compound, symmetry, system, method, result
GeMoO₄, Cmmm, temperature: 300, HSE06, "relative weight of the four-phonon channel in the scattering of phonons that carry heat, from HSE06-based Boltzmann transport at 300 K 3.5 %; phonon mean free path at 50% cumulative lattice thermal conductivity at 300 K (BTE, HSE06) 34.5 nm"
MgSn₂SrZn, P4/nmm, -, "Ziman's formula (on r2SCAN's electron-phonon coupling, with PBEsol's spin-orbit correction)", "phonon-limited TCR at 300 K (r2SCAN, including any SOC correction) 0.346 % per K"